DFT results

With r2SCAN, against HSE06's band edges, we obtain for Fe substituting for Al (FeAl) in CuAlTe<sub>2</sub> in I-42d, #122 an acceptor level position above E<sub>v</sub> of 0.79 eV and a min(E<sub>T</sub> − E<sub>V</sub>, E<sub>C</sub> − E<sub>T</sub>) for the deepest defect level of 0.79 eV.

Calculations on Cs<sub>3</sub>ScV<sub>2</sub>O<sub>8</sub> in P-3m1, #164 with HSE06 yield a theoretical direct band gap of 4.82 eV.

With r2SCAN, we obtain for ScMnAl<sub>4</sub> in I4/mmm, #139 a theoretical density of 3.59 g/cm3, a formation energy ΔE<sub>cp</sub> relative to the most competing phases of 11 meV atom⁻¹, a cohesion energy of 4.02 eV/atom and a density of states at the Fermi level of 0.32 per eV per atom.

Calculations on Hf<sub>4</sub>PdAu in P4/mmm, #123 with r2SCAN yield a total magnetic moment per atom of 0.0 μB per atom.